{"compound": "otherwise clean Si(001)-2×1 with one C atom in the nearest like top site not bonded to the site", "system": "reaction SiH2Cl* → SiHCl* + H* (decomposition of an adsorbed fragment; the group's H moves to a surface Si atom that is three or more bonds from its site, and its Si atom bonds to a surface C atom that is two bonds from its site) at the two atoms of one dimer (Si-SiH2Cl and Si-Cl), surface cell area 2.36 nm²", "method": "r2SCAN+rVV10", "remark": "the reference surface relaxed to a lower form", "length of the newly formed H-Si bond in the product [angstrom]": 1.49, "length of the newly formed Si-C bond in the product [angstrom]": 1.92}
{"compound": "OH-terminated amorphous SiO2 (4.1 OH nm⁻²)", "system": "reaction C5H9O2* + H2 → tBuCOOH + H* at a full inhibitor layer of pivalic acid (bound by tBuCOOH + OH* → C5H9O2* + H2O; 2.8 per nm²), 1.45 nm² surface unit cell", "method": "r2SCAN+rVV10", "remark": "one patch of a glass that a learned potential made; the slab has a lower form", "H–Si bond length of the newly formed bond in the product [angstrom]": 1.46}
{"compound": "otherwise clean Si(001)-(2×1) surface", "system": "reaction SiH2* → SiH* + H* (decomposition of an adsorbed fragment; the group's H moves to a surface Si atom that is two bonds from its site) bridging the two atoms of one dimer (Ge and Ge), surface cell area 2.36 nm²", "method": "r2SCAN+rVV10", "remark": "the path was followed in a higher electronic state", "length of the newly formed H-Si bond in the product [angstrom]": 1.49}
{"compound": "otherwise clean Si(001)-(2×1) surface", "system": "reaction PH2* → PH* + H* (decomposition of an adsorbed fragment; the group's H moves to a surface Si atom that is three or more bonds from its site, and its P atom bonds to a surface Si atom that is bonded to its site) at neighbouring atoms of two dimers in one row (Si-PH2 and Si-H), surface cell area 2.36 nm²", "method": "r2SCAN+rVV10", "remark": "a state with two lone dangling bonds may have a lower, spin-polarized form; the reference surface isn't in its lowest form", "length of the newly formed H-Si bond in the product [angstrom]": 1.49, "length of the newly formed P-Si bond in the product [angstrom]": 2.28}